Computed values

## Au3In2Sn (P21/m, No. 11), (010) face, 5.8 Å slab
GGA-PBEsol results
surface energy: 0.67 J/m²

## PtNiZn3 (C2/c, No. 15), (010) face, 13.6 Å slab
HSE12 results
remark: doubtful: it includes the strain energy of another functional's geometry
surface energy: 0.92 J/m²

## Zr2V3Ru (P63/mmc), (10-10) surface, 4.5 Å film
SG4 results
remark: doubtful: it includes the strain energy of another functional's geometry
surface energy: 2.53 J/m²

## V2Fe3Si (P63/mmc), (10-10) surface, 12.0 Å film
MACE-MPA-0 (machine-learned potential) results
surface energy: 2.71 J/m²

## Sc3O (R-3c, No. 167), (10-10) face, 4.8 Å slab
r²SCAN results
surface energy: 1.31 J/m²

## anti-rutile Ti2N, (110) face, 6.9 Å slab
HSE results
remark: doubtful: it includes the strain energy of another functional's geometry
surface energy: 2.61 J/m²

## Nb2MnPd (P4/mmm, No. 123), (110) face, 6.1 Å slab
BLYP results
remark: doubtful: it includes the strain energy of another functional's geometry
surface energy: 1.54 J/m²

## Ba4IrCuZn2 (P-6m2, No. 187), (11-20) face, 4.4 Å slab
HSE results
remark: doubtful: it includes the strain energy of another functional's geometry
surface energy: 0.41 J/m²